At the HSE06 level, Cd2Pb2STe3 (P3m1) shows an energy of formation of -0.5 eV/atom. At the LDA level, Ge3Si3C2 (R3m) shows an energy of formation of 0.5 eV/atom. At the MS-PBEl level, LaCuIn3 (I4mm) (remark: doubtful: it includes the strain energy of another functional's geometry) shows an energy of formation of -0.5 eV/atom. According to r2SCAN-L, LaLuIr4B4N2 (Cmmm) has an energy of formation of -0.9 eV/atom. At the LDA level, SnCd4S2Te3 (R3m) shows an energy of formation of -0.3 eV/atom. At the RPA@PBEsol level, CrFeCoPb (F-43m) (remark: doubtful: it includes the strain energy of another functional's geometry) shows an energy of formation of 0.4 eV/atom. At the optB88-vdW level, MoIr4Al5 (P4/mmm) (remark: doubtful: it includes the strain energy of another functional's geometry) shows an energy of formation of -0.8 eV/atom. According to LDA, LiYPtPb (F-43m) has an energy of formation of -0.8 eV/atom.